Simulation summary

compound, functional, remark, electronic dielectric constant ε_el, static relative permittivity
53HfO2·47SrO glass, r2SCAN+rVV10, a learned potential made the glass, 3.59, 14.4